DFT results

1. monoclinic Cu2 Ge1 O3 [Cc], copper self-interstitial (Cu_i): the study of a defect (r2SCAN, against HSE06's band edges) defect's formation energy in mid-gap, under the growth that favours it 1.09 eV, interstitial's formation energy in mid-gap, from its element 1.09 eV
2. tetragonal Ca2 Cu1 Li1 N2 [P42/mnm]: DFT-r2SCAN net magnetic moment 0.00 μB/atom
3. tetragonal Ge2 La1 Pd2 [I4/mmm], (105) facet: DFT-r2SCAN surface energy 1.11 J/m2
4. CdZn26S27 [F-43m]: r2SCANh computed band gap 3.29 eV
5. monoclinic Ag2 S1 Te2 [C2/m]: r2SCAN+rVV10 formation energy 0.01 eV/atom
6. tetragonal Ag2 Cd1 Si1 Te4 [I-42m]: a search for surface states (r2SCAN+rVV10) computed reach of empty surface states into the gap 0.00 eV, computed reach of filled surface states into the gap 0.00 eV, computed part of the gap that surface states fill 0.00 eV
7. orthorhombic Li1 O3 Ta1 [Pnma]: DFT-HSE06 net magnetic moment 0.00 μB/atom
8. triclinic AgCd3(H2PO3)8·4H2O [P1]: DFT-HSE06 computed band gap 2.52 eV
9. LaAs5 [P21/m]: DFT-r2SCAN net magnetic moment 0.00 μB/atom
10. cubic Ba27 O26 Se1 [Fm-3m], non-spin-polarized: r2SCAN0 volume 21.6 Å³/atom
11. rhombohedral K1 O1 Rb1 [R-3m]: DD-r2SCANH with spin-orbit coupling computed band gap 4.35 eV
12. monoclinic Ba1 Bi2 O4 [C2/m]: DFT-HSE06 computed band gap 3.78 eV
13. tetragonal In1 Na1 Te2 [I4/mcm]: r2SCAN+rVV10 elongation of the equilibrium shape 2.26, flatness of the equilibrium shape 1, share of the equilibrium shape on its main form of face 35 %, mean surface energy of the equilibrium shape 0.32 J/m², formation energy of a 5 nm particle -0.644 eV per atom, sphericity of the equilibrium shape 0.88
14. Mg4ZnO5 [C2/m], (31-2) surface: the study of adsorption in HSE06+D4 (starting from r2SCAN's structures) adsorption energy of H by HSE06+D4 1.467 eV
15. monoclinic Ag2 Cd1 S3 Se1 Si1 [Cm], (010) facet: the study of adsorption in HSE06 (starting from r2SCAN's structures) adsorption energy of CO by HSE06 -0.27 eV
16. monoclinic Fe1 O6 Sr4 [C2/c]: DFT-r2SCAN density 5.20 g/cm³, energy above competing phases 70 meV/atom, cohesive energy 5.25 eV/atom